Calculations on CsCl-type RhGa with GGA-PBEsol yield a mean density of states in a window of roughly ±0.2 eV centred on E_F of 0.411 states/eV per atom and a Fermi-surface average of v_F of 4.565 10⁵ m/s.
With SOGGA, we obtain for hexagonal yttrium disilicide a mean density of states in a window of roughly ±0.2 eV centred on E_F of 0.576 states/eV per atom and a Fermi-surface average of v_F of 6.977 10⁵ m/s.
With HSE12, we obtain for VMo3 [P4/mmm] a mean density of states in a window of roughly ±0.2 eV centred on E_F of 0.359 states/eV per atom, a Fermi-surface average of v_F of 7.761 10⁵ m/s, a G_H of 122.2 GPa, an E_Hill of 319.9 GPa, a second-order elastic constant C11 of 428.9 GPa and a second-order elastic constant C12 of 249.8 GPa.
With GGA-PBEsol, we obtain for SrRhSi [P4/nmm] a mean density of states in a window of roughly ±0.2 eV centred on E_F of 0.495 states/eV per atom, a G_H of 33.01 GPa, an E_Hill of 77.51 GPa, a second-order elastic constant C11 of 137.9 GPa, a second-order elastic constant C12 of 50.91 GPa and a second-order elastic constant C13 of 19.81 GPa.
With GGA-PBEsol, we obtain for NbZr2CN2 [Imm2] (on the lattice of HfZr2CN2) a mean density of states in a window of roughly ±0.2 eV centred on E_F of 0.338 states/eV per atom, a directionally averaged bare plasma frequency of 6.444 eV and an orientationally averaged ρλ figure of merit of 9.043 10⁻¹⁶ Ω m².
With HSE12, we obtain for Zr2Ru3IrSi3 [Amm2] a mean density of states in a window of roughly ±0.2 eV centred on E_F of 0.258 states/eV per atom.
With GGA-PBEsol, we obtain for TaWMo2P4 [Fmm2] a mean density of states in a window of roughly ±0.2 eV centred on E_F of 0.404 states/eV per atom, a G_H of 142.4 GPa, an E_Hill of 355.8 GPa, a Poisson's ratio (Voigt–Reuss–Hill average) of 0.249, a v_L (polycrystal) of 6.609 km/s and a polycrystalline transverse sound velocity of 3.821 km/s.
Calculations on Zr3B4 [Immm] (on the lattice of Nb3B4) with r2SCAN+D3(BJ)-ATM yield a mean density of states in a window of roughly ±0.2 eV centred on E_F of 0.387 states/eV per atom.
With r2SCAN+SOC, we obtain for KAgSbCl6 [C2] (remark: doubtful: the average over energy may be far from the value at the Fermi level itself, and can even change the other way) a mean density of states in a window of roughly ±0.2 eV centred on E_F of 0.600 states/eV per atom.
Calculations on IrZn6 [Fm-3m] with GGA-PBEsol yield a mean density of states in a window of roughly ±0.2 eV centred on E_F of 0.308 states/eV per atom.
With GGA-PBEsol, we obtain for Sc3IrRh2Ga3 [P-62m] (remark: doubtful) a mean density of states in a window of roughly ±0.2 eV centred on E_F of 0.609 states/eV per atom.
Calculations on MnP-type nickel monosilicide [Pnma] (+2.25% uniaxial strain along [010]) with MS2 yield a mean density of states in a window of roughly ±0.2 eV centred on E_F of 0.231 states/eV per atom, a total energy per atom referenced to zero strain of 2.512 meV atom⁻¹ and a uniaxial stress (tension positive) of 3.372 GPa.
With rVV10, we obtain for LiGaSSe [R3m] a mean density of states in a window of roughly ±0.2 eV centred on E_F of 0.166 states/eV per atom.
Calculations on Cu2SnTe3 [Imm2] with DFT-LDA yield a mean density of states in a window of roughly ±0.2 eV centred on E_F of 0.134 states/eV per atom.
Calculations on CuGaSn [F-43m] with GGA-PBEsol yield a mean density of states in a window of roughly ±0.2 eV centred on E_F of 0.359 states/eV per atom, a Fermi-surface average of v_F of 11.54 10⁵ m/s, a G_H of 22.30 GPa, an E_Hill of 61.21 GPa, a second-order elastic constant C11 of 112.3 GPa and a second-order elastic constant C12 of 64.09 GPa.
Calculations on NbGa [Cmcm] (-1.5% biaxial strain in the (010) plane) with rSCAN (remark: doubtful: the average over energy may be far from the value at the Fermi level itself, and can even change the other way) yield a mean density of states in a window of roughly ±0.2 eV centred on E_F of 0.242 states/eV per atom.
Calculations on Ta3VC2Si2 [Pm] with HSEsol+SOC yield a mean density of states in a window of roughly ±0.2 eV centred on E_F of 0.368 states/eV per atom.
Calculations on Si4CGe3 [P-4m2] with AM05 yield a mean density of states in a window of roughly ±0.2 eV centred on E_F of 0.092 states/eV per atom.
With HISS, we obtain for Sr4CuAu [P4/mmm] a mean density of states in a window of roughly ±0.2 eV centred on E_F of 0.866 states/eV per atom.
With r2SCAN+SOC, we obtain for Ba2N2F [C2/c] (+2% biaxial strain in the (001) plane, other dimensions held) a mean density of states in a window of roughly ±0.2 eV centred on E_F of 0.388 states/eV per atom.
With LAK, we obtain for SnGe6Pb [R3m] a mean density of states in a window of roughly ±0.2 eV centred on E_F of 0.165 states/eV per atom.
Calculations on CrFe2ZnN [P4/mmm] with SCAN yield a mean density of states in a window of roughly ±0.2 eV centred on E_F of 0.691 states/eV per atom, a spin polarisation of the electronic states near the Fermi level of -51.25 % and a largest local magnetic moment (spin contribution) of 2.334 μB.
Calculations on LaRhSi3 [I4mm] with r2SCAN+rVV10+SOC yield a mean density of states in a window of roughly ±0.2 eV centred on E_F of 0.335 states/eV per atom.
With DFT-LDA, we obtain for LaCaSi4 [P-3m1] (on the lattice of SrCaSi4) a mean density of states in a window of roughly ±0.2 eV centred on E_F of 0.354 states/eV per atom.
Calculations on Ag2Sb [Fm-3m] with HSE06 hybrid DFT yield a mean density of states in a window of roughly ±0.2 eV centred on E_F of 0.351 states/eV per atom and a Fermi-surface average of v_F of 10.11 10⁵ m/s.
Calculations on NiCuP2 [P-3m1] with DFT-LDA yield a mean density of states in a window of roughly ±0.2 eV centred on E_F of 0.343 states/eV per atom and a Fermi-surface average of v_F of 6.565 10⁵ m/s.
With MS1, we obtain for Zr2MoB6 [P6/mmm] a mean density of states in a window of roughly ±0.2 eV centred on E_F of 0.313 states/eV per atom.
Calculations on cobalt monoboride [Pnma] (+3% biaxial strain in the (010) plane, other dimensions held) with GGA-PBEsol yield a mean density of states in a window of roughly ±0.2 eV centred on E_F of 0.264 states/eV per atom, a total energy per atom referenced to zero strain of 29.00 meV atom⁻¹ and an average in-plane stress (tensile positive) of 19.05 GPa.
With r2SCAN meta-GGA, we obtain for IrCo4 [I4/m] a mean density of states in a window of roughly ±0.2 eV centred on E_F of 0.750 states/eV per atom, a spin polarisation of the electronic states near the Fermi level of -61.46 % and a largest local magnetic moment (spin contribution) of 2.017 μB.
Calculations on NdGeBi [Cmcm] with HSE06 hybrid DFT yield a mean density of states in a window of roughly ±0.2 eV centred on E_F of 0.314 states/eV per atom, a spin polarisation of the electronic states near the Fermi level of 8.36 % and a largest local magnetic moment (spin contribution) of 3.054 μB.
With HSEsol, we obtain for Ir2Al3 [I4/mmm] a mean density of states in a window of roughly ±0.2 eV centred on E_F of 0.443 states/eV per atom.
With optB86b-vdW, we obtain for L10 VPt a mean density of states in a window of roughly ±0.2 eV centred on E_F of 0.718 states/eV per atom, a Fermi-surface average of v_F of 4.454 10⁵ m/s, a directionally averaged bare plasma frequency of 5.615 eV, a basal-plane Drude plasma energy ħω_p of 5.740 eV, an unscreened plasma frequency along c of 5.357 eV and an orientationally averaged ρλ figure of merit of 8.407 10⁻¹⁶ Ω m².